Computed values

Within GGA-PBEsol, C14 ScMn2 [P6_3/mmc] is found to have a density of states within about 0.4 eV of the Fermi level of 1.146 states/eV per atom. ZrTiNb4N6 [C2] (+1.6% biaxial strain in the (001) plane) was studied in r²SCAN, where its density of states within about 0.4 eV of the Fermi level equals 0.374 states/eV per atom, its energy relative to the unstrained cell equals 7.400 meV/atom and its mean in-plane stress, positive in tension equals 6.836 GPa.